orthorhombic Mg₃Pt₄In₄ in Immm, no. 71 was studied in r2SCAN meta-GGA, where its nearest-neighbour Pt–In distance equals 2.71 Å and its nearest-neighbour Mg–Pt distance equals 2.77 Å.